TaNbMo6 (No. 123); rev-vdW-DF2; density of states within about 0.4 eV of the Fermi energy: 0.535 states/eV per atom
CaPd2NiGa4 (No. 166), (10-10)-oriented surface, 6.0 Å film; N12 (remark: doubtful: it includes the strain energy of another functional's geometry); surface energy γ: 1.2 J/m^2